Q: What does HSE06 on r²SCAN geometries give for an O atom (neighbours Ga at 1.90 Å (which has 5 O), Zn at 1.98 Å (5 O), In at 2.10 Å (4 O); H at 2.25 Å; 2.25 Å from the defect) at an O vacancy holding two H (charge +1; as two H on metals; the missing O was bonded to 2 In, 1 Ga and 1 Zn; nearest metals In at 2.1 Å, Zn at 2.2 Å, Ga at 2.3 Å, In at 2.7 Å and Zn at 3.1 Å) in InGaZnO4 in the amorphous state (remark: a learned potential made the glass; the structure isn't a minimum in HSE06; this form is never the stable one in HSE06)?
A: The oxygen-17 isotropic hyperfine coupling (HFC) is -41.0 MHz, the ¹⁷O hyperfine coupling A_xx (smallest-magnitude principal value) is -22.1 MHz, the ¹⁷O hyperfine principal value (intermediate in magnitude) is -23.0 MHz and the largest-magnitude ¹⁷O A-tensor principal component is -78.0 MHz.